Calculated properties

BiO3Sr(101) surface (space group No. 14); DFT (r2SCAN); VBM depth below vacuum: 4.0 eV
Hf2Zn3(150) surface (space group No. 63); DFT (r2SCAN); WF: 3.8 eV
Fe2GeKN(112) surface (space group No. 63); DFT (r2SCAN); γ_surf: 0.7 J m⁻²
Al2O3 (alumina) (space group No. 148), (11-23)-oriented surface; DFT (r2SCAN); γ_surf: 1.6 J m⁻²; vs observed: Al2O3 (phase not stated): mean surface energy 0.905 J/m² (polycrystal)
CaCuSb(0001) surface (space group No. 194); r2SCAN+rVV10; WF: 1.6 eV
CoTe (cobalt(II) telluride) (space group No. 194); DFT (r2SCAN); enthalpy of formation: 0.0 eV per atom; vs observed: formation enthalpy -37.6 kJ/mol (NiAs type, 298 K)
O4SnZr (space group No. 13); G₀W₀@r2SCAN, before the exciton; calculated QP gap Eg (G₀W₀, no e–h interaction): 5.71 eV
Hf2In3Zr3 (space group No. 71); DFT (r2SCAN); V/N: 22 A^3/atom
La3SnI3 (space group I4132); r2SCAN+rVV10; calculated VBM–CBM gap: 0.0 eV
Ba3FeO7Sb (space group No. 107); DFT (r2SCAN); V/N: 15 A^3/atom
BCo2Fe (space group No. 62); the RPA on formation and cohesion (on r2SCAN's orbitals) (remark: from ferromagnetic hcp Co); compound formation energy from RPA total energies: -0.177 eV per atom
Pd2PtCu (space group Cmmm); DFT (r2SCAN); D_calc: 13.73 g/cc; formation energy with respect to competing phases: -7 meV atom⁻¹; atomisation energy per atom: 4.54 eV per atom; electronic density of states at the Fermi level N(EF): 0.96 per eV per atom
ZrMnSi2 (space group Pbam), (011) surface; DFT (r2SCAN); WF: 3.8 eV
Sb2(SO3)2(SO4) (space group C2/c); hybrid DFT (HSE06); enthalpy of formation: -1.2 eV per atom
Cu2BeGeS4 (space group I-4); hybrid DFT (HSE06); calculated lowest direct bandgap: 2.33 eV; calculated electronic band gap Eg with SOC included: 2.19 eV
ZrS3 (space group P21/m); hybrid DFT (HSE06); calculated VBM–CBM gap: 2.0 eV; vs observed: optical gap 2.17 eV (monoclinic, single crystal, optical transmission)